Calculated properties

## Al$_{3}$InAs$_{4}$ (P-4m2)
HSE06@PBE results
calculated minimum direct energy gap: 1.736 eV

## Ga$_{2}$PSb (P-4m2), P-4m2 order with 33% unlike pairs
HSE06@PBE results
calculated minimum direct energy gap: 0.945 eV